Compound; System; Method; Remark; q(EF = E_VBM), 4H-SiC [e]; Stable defect charge in the n-type limit (EF = E_CBM) of 4H-SiC [e]
Ti on Si's site near the interface of nitrided SiO2 on the polar faces of 4H-SiC; 3.1 Å deep on the 4H-SiC side of interface 1, nitrided SiO2/Si-face 4H-SiC(0001); hybrid DFT (HSE06); "one site in one model; shallow levels aren't counted"; 0.00; -1